A neutral Ga-on-Zn antisite (Ga<sub>Zn</sub>) in orthorhombic ZnGaNO (space group Pmc2<sub>1</sub>, #26) (32-atom cell, chemical potentials of the pure elements) was studied in BEEF-vdW (remark: doubtful: it includes the strain energy of another functional's geometry), where its formation energy E<sub>f</sub> equals 0.5 eV. Within HSE, the (010) surface of Cd3SSe2 (space group Cc) (19.1 Å film) is found to have a mean nearest-neighbor separation of 2.562 Å, a z<sub>max</sub> − z<sub>min</sub> of the slab's atomic positions of 17.53 Å and a shortest interatomic distance d<sub>min</sub> of 2.468 Å. The (010) surface of Cs2BaSn2S4 (space group C2/m) (6.2 Å film) was studied in HISS, where its CBM depth below vacuum equals 2.2 eV. α-PbO2-type GeO2 (space group Pbcn) was studied in r2SCAN+D3(BJ)-ATM, where its theoretical max. energy gap near E<sub>F</sub> equals 2.881 eV and its theoretical energy of the lowest unoccupied state relative to the highest occupied state equals 2.881 eV. As measured, GeO2 (rutile, P42/mnm) has a band gap of 4.68 eV.